Computed values

Hf₂Si (dihafnium silicide) (I4/mcm), Sc(Hf) defect, 1-in-16 replacement
functional: MS1
remark: doubtful: it includes the strain energy of another functional's geometry
substitution energy: 0.42 eV

BaTaRuAs2 (I-4m2), Sb substituting for As, 1 in 10
functional: HSE06
substitution energy: 0.98 eV

YI₃ (yttrium(III) iodide), Hf(Y) defect in a sheet, 1-in-8 replacement
functional: HSE06
electron affinity: 3.33 eV

Ru₄CuAl₅ (P4/mmm)
functional: HSE06
calculated VBM–CBM gap: 0.00 eV